Simulation summary

mBJ gives LaLuSc2O6 (No. 6) (remark: doubtful) a directional harmonic mean hole mass ⟨1/m_h*⟩⁻¹ of 3.422 mₑ.
GLLB-SC predicts that a sheet of InGaTe2 has a directional harmonic mean hole mass ⟨1/m_h*⟩⁻¹ of 2.430 mₑ.
rVV10 gives MnBr2 (C2/m) (+0.8% biaxial strain in the (001) plane) (remark: doubtful) a directional harmonic mean hole mass ⟨1/m_h*⟩⁻¹ of 1.438 mₑ.
DFT-PBE gives HfTiSi2O8 (No. 119) (under biaxial strain of -1.2% in the (001) plane) a directional harmonic mean hole mass ⟨1/m_h*⟩⁻¹ of 1.978 mₑ and a direction-averaged in-plane stress σ_ip (positive for tension) of -4.547 GPa.
PBEsol+U predicts that TiSiO4 (Cmmm) has a directional harmonic mean hole mass ⟨1/m_h*⟩⁻¹ of 1.672 mₑ.
DFT (LDA) predicts that BeZnS2 (No. 160) ((0001) biaxial strain, ε_∥ = +3%, ε_⊥ = 0) has a directional harmonic mean hole mass ⟨1/m_h*⟩⁻¹ of 0.473 mₑ.
DFT-PBE predicts that HfZrO4 (P21/m) (remark: doubtful) has a directional harmonic mean hole mass ⟨1/m_h*⟩⁻¹ of 1.191 mₑ.
DFT-r2SCAN predicts that cubic SrSnO3 (No. 221) (at 10 GPa) (remark: doubtful) has a directional harmonic mean hole mass ⟨1/m_h*⟩⁻¹ of 0.991 mₑ.
GFN1-xTB (tight binding) gives WMoS3Se (P3m1) (+2% biaxial strain in the (0001) plane, other dimensions held) a directional harmonic mean hole mass ⟨1/m_h*⟩⁻¹ of 0.676 mₑ, a total energy per atom referenced to zero strain of 8.863 meV/atom and a direction-averaged in-plane stress σ_ip (positive for tension) of 3.868 GPa.
DFT-PBEsol predicts that PbTi2SnO6 (No. 123) (at 1.5 GPa) has a directional harmonic mean hole mass ⟨1/m_h*⟩⁻¹ of 0.382 mₑ.
DFT-r2SCAN predicts that cubic Cs3Sb (No. 225) has a directional harmonic mean hole mass ⟨1/m_h*⟩⁻¹ of 0.823 mₑ.
rev-vdW-DF2 predicts that SnGe3Se4 (No. 6) has a directional harmonic mean hole mass ⟨1/m_h*⟩⁻¹ of 0.355 mₑ.
DFT-PBEsol gives In2GaAlO6 (No. 146) a directional harmonic mean hole mass ⟨1/m_h*⟩⁻¹ of 1.911 mₑ, a VRH shear modulus G of 82.88 GPa, a Young's modulus (Voigt–Reuss–Hill average) of 217.6 GPa, a C11 of 338.1 GPa and a C12 of 157.1 GPa.
rVV10 gives gray Se a directional harmonic mean hole mass ⟨1/m_h*⟩⁻¹ of 0.303 mₑ. When it is measured, the hole mass is 1.4 m_e (trigonal, density-of-states).
DFT (LDA) predicts that Pb2SSe (R3m) has a directional harmonic mean hole mass ⟨1/m_h*⟩⁻¹ of 0.594 mₑ.
DFT-PBE predicts that Be3Zn3S4Se2 (No. 8) (uniaxial strain ε = -0.5% along [001]) has a directional harmonic mean hole mass ⟨1/m_h*⟩⁻¹ of 0.435 mₑ, a total energy per atom referenced to zero strain of 0.187 meV/atom and a uniaxial stress (tension positive) of -0.577 GPa.
DFT (LDA) gives GeSi3O8 (No. 65) (under biaxial strain of +1.6% in the (001) plane) a directional harmonic mean hole mass ⟨1/m_h*⟩⁻¹ of 1.276 mₑ, a total energy per atom referenced to zero strain of 6.211 meV/atom and a direction-averaged in-plane stress σ_ip (positive for tension) of 7.435 GPa.
MS2 predicts that RbNaBeF4 (No. 173) (remark: doubtful) has a directional harmonic mean hole mass ⟨1/m_h*⟩⁻¹ of 7.033 mₑ.
DFT-PBEsol predicts that GeO2 (No. 20) (under biaxial strain of -1% in the (001) plane) (remark: doubtful) has a directional harmonic mean hole mass ⟨1/m_h*⟩⁻¹ of 4.275 mₑ.
DFT-PBEsol gives In2GaAlS6 (P-6m2) (at 2 GPa) a directional harmonic mean hole mass ⟨1/m_h*⟩⁻¹ of 0.810 mₑ.
PBE+D3(BJ) gives Mg3Ag2Te4 (No. 215) a directional harmonic mean hole mass ⟨1/m_h*⟩⁻¹ of 0.240 mₑ, a VRH shear modulus G of 8.55 GPa, a Young's modulus (Voigt–Reuss–Hill average) of 24.00 GPa, a C11 of 51.91 GPa and a C12 of 36.75 GPa.
DFT-PBE gives NaLuS2 (No. 166) (under +1.2% shear between [1-100] and [11-20]) a directional harmonic mean hole mass ⟨1/m_h*⟩⁻¹ of 0.609 mₑ, a total energy per atom referenced to zero strain of 0.414 meV/atom and a τ of 0.500 GPa.
DFT-r2SCAN predicts that Ge3Hf3N8 (No. 6) (remark: doubtful) has a directional harmonic mean hole mass ⟨1/m_h*⟩⁻¹ of 2.375 mₑ.
DFT-PBE gives Cd2InGaO5 (P63/mmc) (remark: doubtful: the gap is so narrow that the bands may be inverted) a directional harmonic mean hole mass ⟨1/m_h*⟩⁻¹ of 6.728 mₑ.